DFT results

In3Ga3P2As4 (P3m1), neutral In vacancy (next to 1 As and 3 P), 48-atom cell; r2SCAN+D3(BJ)-ATM (remark: doubtful: the moment doesn't fit the electron count, so bands are partly filled on this k-mesh); total magnetic moment per cell: 1.22 Bohr magnetons; largest local spin magnetic moment μ_spin: 0.375 Bohr magnetons